DFT results

Calculations on an O atom (bonded to 1 In, 1 Ga and 1 Zn; 3.83 Å from the defect) at interstitial H (charge -1; as H on metal; nearest metals Ga at 1.6 Å, Zn at 1.8 Å, Zn at 2.9 Å, Ga at 3.1 Å and Zn at 3.5 Å) in amorphous InGaZnO4 with LAK on r2SCAN geometries (remark: such values missed their lab check; a learned potential made the glass; usually not the lowest form at this charge; includes a lasting rearrangement of the glass) yield a quadrupole coupling C_Q of ¹⁷O of 4.54 MHz.